Task: estimate the DFT-PBEsol result for Hf2VNbN4 (P3m1, No. 156).
Answer: bulk modulus 299 GPa

Q: What does PET-OMAD-S (machine-learned potential) give for ScYN2 (Pmmn, No. 59)?
A: The bulk modulus is 175 GPa.

Q: What does DFT-PBEsol give for La2Rh (Pnnm, No. 58)?
A: The bulk modulus is 43 GPa.

Q: What does DFT-PBEsol give for LaRh2ZnIn2 (Cccm, No. 66)?
A: The bulk modulus is 112 GPa.

Task: estimate the rVV10 result for TiPtSSe3 (P3m1, No. 156).
Answer: bulk modulus 44 GPa

Task: estimate the PET-OMAD-S (machine-learned potential) result for TiWC (Pmn21).
Answer: bulk modulus 240 GPa

Task: estimate the DFT-PBEsol result for K2HfH6 (P-62m).
Answer: bulk modulus 39 GPa

Task: estimate the PET-OMat-S (machine-learned potential) result for LuInGa2N4 (P3m1, No. 156).
Answer: bulk modulus 131 GPa

Task: estimate the DFT-PBEsol result for ordered InAs0.5Sb0.5 (Pmm2, No. 25).
Answer: bulk modulus 48 GPa

Q: What does PET-OMat-S (machine-learned potential) give for Sn3As2Se6 (P-3, No. 147)?
A: The bulk modulus is 31 GPa.

Q: What does MACE-MPA-0+D3(BJ) (machine-learned potential) give for Hf2SnS4Se2 (P-3m1)?
A: The bulk modulus is 35 GPa.

Q: What does DFT-PBEsol give for Nb6Mo5W (Imm2, No. 44)?
A: The bulk modulus is 235 GPa.

Task: estimate the PET-MAD-S 1.6 (machine-learned potential) result for Sr2LaAgF8 (I4/mmm).
Answer: bulk modulus 72 GPa

Task: estimate the PET-OMAD-S (machine-learned potential) result for Sn3Si11 (R3m, No. 160).
Answer: bulk modulus 72 GPa

Q: What does PET-OMAD-S (machine-learned potential) give for Al3As2Sb (P3m1, No. 156)?
A: The bulk modulus is 61 GPa.

Q: What does PET-MAD-S 1.6 (machine-learned potential) give for Ag5In (P-6m2, No. 187)?
A: The bulk modulus is 71 GPa.

Task: estimate the MACE-MPA-0 (machine-learned potential) result for CaAuO2 (C2/m, No. 12).
Answer: bulk modulus 76 GPa

Q: What does DFT-PBEsol give for Mg3Pd6Ag2Au (C2/m, No. 12)?
A: The bulk modulus is 138 GPa.

Task: estimate the MACE-MPA-0 (machine-learned potential) result for ZnIr2Sn2 (P-3m1).
Answer: bulk modulus 133 GPa

Q: What does PET-OMAD-S (machine-learned potential) give for MgGa2Se4 (P-42m, No. 111)?
A: The bulk modulus is 40 GPa.

Task: estimate the DFT-HSE06 result for Y2RuAl (P4/mmm).
Answer: bulk modulus 86 GPa

Q: What does DFT-PBEsol give for Fr2BaPbF6 (R3)?
A: The bulk modulus is 36 GPa.

Task: estimate the DFT-PBEsol result for HfTiTaSn (P4mm).
Answer: bulk modulus 136 GPa

Task: estimate the PET-OMAD-S (machine-learned potential) result for CsRbS (R-3m, No. 166).
Answer: bulk modulus 16 GPa